{"formula": "Cu2BaF8", "sg": "I-4, No. 82", "xc": "r²SCAN", "electron mass (in the ab plane) [m_e]": 15}